Simulation summary

Q: What does r2SCAN+rVV10 with HSE06 band edges give for PtS$_{2}$(0001) grown on PtO$_{2}$(010)?
A: The VBM of PtS$_{2}$ relative to PtO$_{2}$ is 0.68 eV and the CBM of PtS$_{2}$ relative to PtO$_{2}$ is -0.24 eV.

Task: estimate the r2SCAN+rVV10 result for hexagonal CdS(10$\bar{1}$0) with an Ir(111) overlayer.
Answer: minimum atom–atom distance between film and substrate 2.38 Å and interface dipole Δ 0.81 eV

Task: estimate the r2SCAN+rVV10 with HSE06 band edges result for R-3m Ti5Al2C3(0001) on R-3m Bi2Se3(0001) (remark: this method failed a lab check: a barrier's change between two metals on one substrate).
Answer: hole barrier height 0.46 eV

Task: estimate the r2SCAN+rVV10 result for In(101) deposited on orthorhombic perovskite-type SrHfO$_{3}$(001).
Answer: interfacial spacing d 2.35 Å

Task: estimate the r2SCAN+rVV10 result for I4/mcm KInTe2(110) on Fm-3m Cs2PtCl6(111).
Answer: work of separation per unit area 0.33 J/m^2, minimum atom–atom distance between film and substrate 3.20 Å and interface dipole Δ -1.01 eV

Task: estimate the DFT-r2SCAN result for the IrSi/AlN(000$\bar{1}$) contact.
Answer: specific interface energy γ$_{i}$ 1.95 J/m^2

Task: estimate the r2SCAN with HSE06 band edges result for Al$_{2}$O$_{3}$ with a crystalline ScY metal gate (remark: a learned potential made the glass; doubtful).
Answer: hole barrier height 4.965 eV

Q: What does DFT-r2SCAN give for (001)-oriented TiSi contact on (111)-oriented silicon, with sulfur substituted for silicon at the interface (1.95 x 10^14 cm^-2) (remark: a lone dopant may differ; an idealized interface; this method failed its lab check)?
A: The electron Schottky barrier height is 0.14 eV and the p-type Schottky barrier height is 0.63 eV.